r2SCAN+rVV10 gives a cluster of 5 Ta atoms on the clean (100) surface of distorted cubic TaN (best structure from the search, no reaction with the substrate) (remark: this method missed its lab check; rests on an intact structure that is metastable against reacting with the surface; the slab's magnetism may be an artefact; a soft, vacancy-free slab, unlike the real crystal) a binding energy per atom relative to isolated adatoms (positive = bound) of 1.70 eV, a ΔE for detaching one adatom to infinite separation on the surface of 1.74 eV, a per-atom energy with the bulk metal as zero of 1.51 eV, a per-atom atomization energy of the supported cluster, to free atoms and the bare surface of 6.80 eV and an energy required to break up into separate 3- and 2-atom clusters on the surface of 2.97 eV.
r2SCAN+rVV10 predicts that the clean α-Al2O3(0001) surface with an adsorbed Zn_3 cluster (best structure from the search, no reaction with the substrate) (remark: this method missed its lab check; the flat form isn't level) has a binding energy per atom relative to isolated adatoms (positive = bound) of 0.37 eV, a per-atom energy with the bulk metal as zero of 0.94 eV and a per-atom atomization energy of the supported cluster, to free atoms and the bare surface of 0.75 eV.
rev-vdW-DF2 gives Ti_2 cluster on monolayer WSe2 (best structure from the search, no reaction with the substrate) (remark: the same calculation in r2SCAN+rVV10 missed its lab check) a binding energy per atom relative to isolated adatoms (positive = bound) of 0.65 eV, a ΔE for detaching one adatom to infinite separation on the surface of 1.31 eV, a per-atom energy with the bulk metal as zero of 2.96 eV and a per-atom atomization energy of the supported cluster, to free atoms and the bare surface of 2.43 eV.
r2SCAN+rVV10 predicts that a 4-atom Au cluster on Ti(0001) (lowest form found, unreacted with the surface) (remark: this method missed its lab check; the slab's magnetism may be an artefact) has a binding energy per atom relative to isolated adatoms (positive = bound) of 0.11 eV, a ΔE for detaching one adatom to infinite separation on the surface of 0.16 eV, a per-atom energy with the bulk metal as zero of -0.72 eV, a per-atom atomization energy of the supported cluster, to free atoms and the bare surface of 4.53 eV and an energy required to break up into separate 2- and 2-atom clusters on the surface of 0.19 eV.